{"compound": "BaNb8O14", "space_group": "#55", "method": "r²SCAN", "mean on site force constant (Ba) [N/m]": 98, "mean on site force constant (Nb) [N/m]": 384, "mean on site force constant (O) [N/m]": 192}